compound; symmetry; theory; volume [A^3/atom]
orthorhombic Sn2VW; Pmma, #51; r2SCAN meta-GGA; 23.0